First-principles data

| Formula | Space group | System | Functional | Remark | WF [eV] |
|---|---|---|---|---|---|
| AlCuLaSi2 | I-4m2, No. 119 | (1 0 0) surface, thickness t = 4.1 Å | HSEsol | - | 3.91 |
| InZnPtBa | R3m, No. 160 | (11-20) surface, thickness t = 9.0 Å | DFT-PBEsol | - | 3.30 |
| PdTe | R3m | (11-20) surface, 5.5 Å film | vdW-DF-cx | - | 4.81 |
| Au6Ag5In | Immm | (001) surface, 12.2 Å film | DFT-PBEsol | - | 4.69 |
| Zn4AuPd3 | P4/mmm, No. 123 | (1 1 0) surface, thickness t = 4.1 Å | DFT-r2SCAN | doubtful | 4.59 |
| Ga4Y | Imma, No. 74 | (1 0 0) surface, thickness t = 6.6 Å | r2SCAN+SOC | - | 3.87 |
| Ti3Sb | Pm-3m, No. 221 | (1 1 1) surface, thickness t = 9.5 Å | rMS-RPBEl | - | 3.96 |
| Ni2MgH3 | Cmce, No. 64 | (1 1 0) surface, thickness t = 8.0 Å | EV93 | - | 3.47 |